Simulation summary

PBEsol predicts that Cs2SI2Br4 (I4/mmm) has a shear modulus (Hill average) of 5.17 GPa, a Young's modulus (Hill average) of 13.59 GPa, an elastic constant C11 of 21.61 GPa, an elastic constant C12 of 8.01 GPa and an elastic constant C13 of 11.30 GPa. PET-OMat-S (machine-learned potential) predicts that Mn5Zn (Cmmm) has a formation energy of 0.1 eV/atom.